DFT results

ZnCa$_{2}$BaO$_{4}$ in Cmmm was studied in r2SCAN+D4 (remark: doubtful: it includes the strain energy of another functional's geometry), where its excess enthalpy over a mechanical mixture of Cmmm Ca$_{3}$ZnO$_{4}$ and Cmmm Ba$_{3}$ZnO$_{4}$ equals 49.06 meV/atom.